DFT results

Compound  Space group  Case  Method  Result
Al2GeSiO7  Cm  -  HSE03  theoretical bandgap 5.34 eV
hexagonal ClCs6IO2  P-6m2  -  HSE06@PBE  theoretical bandgap 3.20 eV
tetragonal ordered Sn0.125Si0.375Ge0.5  P-4m2  +1.6% uniaxial strain along [001], other dimensions held  r²SCAN  frequency of the lowest Γ-point optical mode (negative values denote imaginary frequencies) 63.25 cm⁻¹
orthorhombic LaRu6Si4Y  Pmmm  -3% biaxial strain in the (010) plane  PBEsol  distance from Si to its farthest first-shell neighbor 2.397 angstrom; strain along the (010) plane normal 2.834 %